{"formula": "spinel Cr₂HgS₄", "case": "-3% uniaxial deformation along [001], cell otherwise fixed", "xc": "DFT (LDA)", "density of states within about 0.4 eV of the Fermi level [states/eV per atom]": 0.128, "spin polarisation near the Fermi level [%]": 26.51, "largest spin moment on one atom [μB]": 2.937, "measured": "unstrained Cr2HgS4 (Fd-3m): ordered moment = 2.71 μB (for Cr, 4.2 K)"}
{"formula": "As₂F₁₂LiNa", "sg": "R3̄m", "case": "at p = 4.5 GPa", "xc": "DFT-PBE", "lattice constant a [Å]": 5.313, "lattice constant c [Å]": 27.15, "density [g/cm³]": 3.061, "mean distance to the nearest neighbour [Å]": 1.793, "shortest distance from F to its first shell of neighbours [Å]": 1.754, "longest distance from F to its first shell of neighbours [Å]": 1.757}